First-principles data

HISS run on Ag1 Al1 Se4 Si1 (I4̄) finished: calculated direct gap Eg,dir = 3.713 eV